Simulation summary

- fluorinated monoclinic HfO2(-111), with 18.3 F per nm², etch step HCl(g) → Cl (on 1 Hf) + H (on 1 O), with the surface's Hf-F and Hf-F formed, and O-Hf and Hf-F parted (HCl splitting its H-Cl bond, starting over Hf and O), 1.31 nm² cell: rev-vdW-DF2//r2SCAN+rVV10 (remark: not checked against measurements; a higher saddle may lie on the way; the saddle covers only a later part of the step; the saddle covers only part of the step; the surface is metastable, as it has a lower form) reverse activation energy 0.01 eV
- homogeneous gas reaction WO2Cl2 + SiH2Cl2 → WO(SiH2ClO)Cl3 (addition route): ωB97M-V//ωB97X-D3(BJ) (remark: not checked against measurements) Gibbs free energy of the products relative to the reactants at 100 °C and 1 bar 5.6 kJ mol⁻¹, Gibbs free energy of the products relative to the reactants at 200 °C and 1 bar 24.2 kJ mol⁻¹
- α-cristobalite SiO2(101) surface with 4.9 single silanol groups per nm², band of the bend of OH bonded to In (mixed with the torsion of OH bonded to Si; Si-O stretch of OH bonded to In and Si; 2 modes per cell) at the reacting site before the step In-O-H* + HfCl4 → In-O-HfCl3* + HCl (earlier: InMe3 binds at O-H and loses Me as CH4, then H2O replaces the grafted group's Me with OH, releasing CH4 (twice)), in-plane cell area of 1.6 nm²: r2SCAN+rVV10 (remark: such values missed their lab check in r2SCAN+rVV10) harmonic wave number of the lowest-energy mode in the band 845 cm^-1, upper end of the band's harmonic frequency range 877 cm^-1, harmonic vibrational wavenumber for light polarised along the surface normal 846 cm^-1, ν̃_harm for in-plane polarised light 869 cm^-1
- H diffusion along the Σ13 (31-40)[0001] symmetric tilt grain boundary in hcp Ru: DFT (PBEsol) (remark: the same calculation in r2SCAN missed its lab check) ΔE for moving the solute from its most stable bulk Ru site to the segregation site (negative = downhill) -0.21 eV